Computed values

Q: What does ωB97X-V give for the transition state (TS) of MoOF₄(g) + cyclo[OSiH₂OSiH₂OSiH₂OSiH₂](g) → MoO(OSiH₂OSiH₂OSiH₂OSiH₂F)F₃(g) (singlet path; second reactant: a molecular model of a siloxane ring of four Si; surface modeled: silica)?
A: The magnitude of the imaginary frequency is 165 cm-1 and the total Hirshfeld charge on the first reactant's atoms is 0.02 e.

Q: What does LC-ωPBE-D3(BJ)/SMD//B3LYP-D4 with no outer waters give for the aqueous-phase ligand exchange equilibrium [Cr(NH₃)₃(H₂O)₃]³⁺ + NH₃ ⇄ [Cr(NH₃)₄(H₂O)₂]³⁺ + H₂O (remark: the same calculation in ωB97M-V/SMD missed its lab check; the method's mean absolute error on like measurements is 8.8 log units)?
A: The log10 of the binding constant at 25 °C is 7.4.

Task: estimate the PBEsol + defect scattering theory result for Ru_Zr in Al₃Zr (I4/mmm) (Strukturbericht D0_23) (remark: not checked against measurements).
Answer: residual resistivity in the dilute limit (averaged over directions) 61.8 μΩ cm per at.%

Task: estimate the PBEsol ΔSCF on r2SCAN+rVV10 geometries result for an N atom (in C6H19HfN4; bonded to H, N and Hf; accepting an H bond from O) of the adsorbed product of the step O-Hf(NEtMe)3* + N2H4 → O-Hf(NEtMe)2(NHNH2)* + HNEtMe (earlier: Hf(NEtMe)4 binds at O-H and loses NEtMe as HNEtMe) on hydroxylated α-cristobalite SiO₂(101) (single silanols, 4.9 OH/nm²) (surface concentration Γ = 0.61 nm⁻²) (remark: its lab check passed, but had no case like this; the product may have lower forms).
Answer: core-level N 1s binding energy (from the vacuum level of the adsorbate-free surface, calibrated to one measured line) 404.58 eV

Q: What does r2SCAN+rVV10 give for NF3 adsorbed on hydroxylated monoclinic HfO2(-111), with 2.3 terminal OH and 2.3 bridging OH per nm² (coverage 0.76 per nm², intact) (remark: at best metastable, as a reacted form is lower in r2SCAN+rVV10)?
A: The deformation energy of the surface is 0.02 eV, the deformation energy of the adsorbate is 0.02 eV, the interaction energy of the deformed adsorbate and surface is -0.54 eV, the nonlocal dispersion term of the adsorption energy is -0.23 eV, the zero-point energy change on adsorption is 0.04 eV and the highest harmonic wavenumber of the adsorbate is 1072 cm-1.

Task: estimate the transition-state theory on r2SCAN+rVV10 result for the reaction RuCp2 → C10H9Ru* + H* (by C-H scission, on the surface's metal atoms; RuCp2 = bis(cyclopentadienyl)ruthenium) at a full inhibitor layer of butylphosphonic acid (bound by BuPO3H2 → PC4H10O3* + ½ H2; 5.6 per nm²), less one molecule per cell, on bare TiN(100) (1.78 nm² cell, gas at 10 Pa) (remark: not checked against measurements; from a constrained structure, not a true saddle; the final products' energy is unknown; with estimated vibrations).
Answer: log10 of the net rate per site in s⁻¹, ignoring competing reactions (150 °C) -55.4, log10 of the net rate per site in s⁻¹, ignoring competing reactions (250 °C) -44.8 and log10 of the net rate per site in s⁻¹, ignoring competing reactions (350 °C) -37.5

Q: What does r2SCAN give for decohesion between adjacent (010) planes in NiSi (Pnma) (MnP prototype, lattice parameters ordered b < a < c) (remark: this method missed its lab check; leaves out plastic flow and lattice trapping)?
A: The Griffith mode-I fracture toughness (lowest over the crack front's directions) is 0.93 MPa m^0.5 and the Griffith mode-I fracture toughness (highest over the crack front's directions) is 0.97 MPa m^0.5.

Q: What does PBE0-D3(BJ)//ωB97X-D3(BJ) give for the gas-phase dissociative electron attachment e⁻ + HfCp(OH) → Hf(OH) + Cp⁻ (remark: not checked against measurements)?
A: The thermochemical threshold energy at 0 K is 2.59 eV.

Q: What does r2SCAN ΔSCF on r2SCAN+rVV10 geometries give for a W atom (in F5W; bonded to 5 F, and to 2 O of the surface) of reacted WF6 (split into F5W (on O and Zr) and F (on Zr)) on clean m-ZrO₂(1̄11) (surface concentration Γ = 0.75 nm⁻²) (remark: its lab check passed, but had no case like this; its calibration, in a metal, may not carry over; other products may be lower; less sure, as electrons probably drifted into a level that the hole pulls down; functionals disagree widely; less sure for a transition metal in a compound)?
A: The core-level W 4f7/2 binding energy (from the vacuum level of the adsorbate-free surface, calibrated to one measured line) is 41.94 eV.

Q: What does rev-vdW-DF2 give for Al(CH3)Br adsorbed on W(110) (remark: a bond is so stretched that an adsorbate may be little more than its pieces; some starts fell apart, so it may be short-lived)?
A: The shortest bond from adsorbate Al to surface W is 2.62 Å, the shortest bond from adsorbate Br to surface W is 2.68 Å, the Al-C bond length within the adsorbate is 1.96 Å and the C-H bond length within the adsorbate is 1.10 Å.

Q: What does B2GP-PLYP-D3(BJ)//ωB97X-D3(BJ) give for the gas-phase dissociative ionization e⁻ + Ti(NHMe)(OMe)3 → Ti(OMe)3 + NHMe⁺ (rearranged) + 2 e⁻ (remark: not checked against measurements)?
A: The thermochemical threshold energy at 0 K is 9.24 eV.

Task: estimate the r2SCAN result for an In atom (bonded to 4 O and 1 H; to 5 O without the defect; 1.98 Å from the defect) at an O vacancy holding one H (charge +1; as H on metal; the missing O was bonded to 2 In, 1 Ga and 1 Zn; nearest metals Ga at 1.7 Å, In at 2.1 Å, In at 2.6 Å, Zn at 2.6 Å and Ga at 3.7 Å) in amorphous In-Ga-Zn oxide (In:Ga:Zn = 1:3:2) (remark: such values missed their lab check, which had only other elements; a learned potential made the glass).
Answer: quadrupole coupling C_Q of ¹¹⁵In -329 MHz and field-gradient asymmetry η 0.06

Q: What does detailed balance with unit sticking on rev-vdW-DF2 give for atomic F on Ir(111) (remark: this method missed its lab check on binding energies)?
A: The log10 of the desorption rate constant in s⁻¹ (200 °C) is -23.9, the log10 of the desorption rate constant in s⁻¹ (300 °C) is -17.3 and the log10 of the desorption rate constant in s⁻¹ (400 °C) is -12.6.

Task: estimate the ωB97M-V//ωB97X-D3(BJ) result for the electron-induced dipolar dissociation of gaseous C₂H₅Cl into H⁻ and CH₃CHCl⁺ (parent molecule: chloroethane) (remark: not checked against measurements).
Answer: thermochemical threshold energy at 0 K 11.09 eV

Q: What does r2SCAN+rVV10 give for P42/nmc-phase Hf₀.₅Zr₀.₅O₂ whose cation sites are 3.12% Ba and whose O sites are 1.56% vacant, the vacancies compensating the dopant (coherent with the (111) plane of the polar phase at -3% biaxial strain, in its own most stable orientation, one SQS supercell (Zr₁₆Hf₁₅BaO₆₃)) (remark: not checked against measurements; the tetragonal cell is distorted, and is tetragonal only on average)?
A: The shortest edge of the pseudocubic cell is 5.141 Å, the middle edge of the pseudocubic cell is 5.152 Å and the longest edge of the pseudocubic cell is 5.253 Å.

Q: What does optB88-vdW on rev-vdW-DF2 geometries give for an ordered monolayer of the thiol C4H10S (R-SH → RS* + ½ H2, R = butyl) on bare Ni(111) (5.5 molecules per nm², 2 per cell) (remark: not checked against measurements)?
A: The reaction energy per molecule (from the uncoated surface and the gas, negative if favourable) is -1.99 eV.